Calculated properties

RbFe2F7 [P4/mmm] by r²SCAN+U -> mass density 3.56 g cm⁻³, energy relative to the most stable decomposition products 9 meV per atom
K2NiO3 [Immm] by r²SCAN+rVV10 -> volume 15.9 Å³/atom
SrAgAs [P63/mmc], start: HSE06 by G0W0 from HSE06 -> smallest direct quasiparticle gap from G0W0 on top of HSE06 0.38 eV, E_g^dir − E_g (HSE06+G0W0) 0.00 eV
CoMn2F6 [C2/c] by r²SCAN+U -> site magnetic moment (max.) 4.27 Bohr magnetons, μ_0M 0.00 T, FM stabilisation energy against the most favourable competing order -14 meV per magnetic atom
Lu2Cr2O7 [I41/a] by r²SCAN+U -> mass density 7.88 g cm⁻³, energy relative to the most stable decomposition products 29 meV per atom
RbCaBi [P4/nmm] by DFT-PBE -> mass density 4.23 g cm⁻³, energy relative to the most stable decomposition products -88 meV per atom, atomisation energy per atom 2.45 eV atom⁻¹
C15 TaV2, double counting: fixed, kelvin: 600 by PBEsol+DMFT at 600 K with a fixed double counting, paramagnetic -> gap in the paramagnetic DMFT spectral function 0.0 eV, DMFT mass enhancement 1.1, γ_DMFT per f.u. 16.8 mJ/(mol K²), maximum persistent local magnetic moment along one axis in the paramagnetic state (DMFT) 0.2 Bohr magnetons, largest instantaneous local magnetic moment along one axis from DMFT 1.85 Bohr magnetons; vs experimental value: TaV2 (C-15, Fd-3m): band gap 0 eV (a metal, no gap)
BaPd2S4 [P21/m] by r²SCAN+rVV10 -> mass density 5.17 g cm⁻³, energy relative to the most stable decomposition products -19 meV per atom, atomisation energy per atom 4.36 eV atom⁻¹
LuCo2Si2 [I4/mmm] by DFT-r2SCAN -> volume 13.9 Å³/atom
Cd2CrVO6 [P21/c] by r²SCAN+U -> site magnetic moment (max.) 2.35 Bohr magnetons, μ_0M 0.00 T, FM stabilisation energy against the most favourable competing order -20 meV per magnetic atom
SrBe3O4 [P-62c] by DFT-r2SCAN -> mass density 3.65 g cm⁻³, energy relative to the most stable decomposition products -10 meV per atom, atomisation energy per atom 6.06 eV atom⁻¹
Rb3U3Se2S4 [C2/m] by DFT-PBE -> net magnetization 0.75 Bohr magnetons per atom